Compound; Symmetry; System; Functional; Result
MgHf2C; R3m, rhombohedral; -; DFT-PBEsol; "D(E) averaged from about 0.2 eV below to about 0.2 eV above EF 0.632 states/eV per atom; Fermi velocity averaged over the Fermi surface 3.318 10⁵ m/s; GH 34.01 GPa; polycrystalline Young's modulus (Hill) 91.85 GPa; elastic modulus C11 225.3 GPa; elastic modulus C12 82.14 GPa"
V6NiPt; Pm-3, cubic; -; DFT-PBEsol; incompressibility 228 GPa
CaLaAuGa; F-43m; -; HSEsol; average volume per atom 25.0 Å³ per atom
BaCaNb2O6; Fm-3m, cubic; P = 7.5 GPa; SOGGA; average volume per atom 12.5 Å³ per atom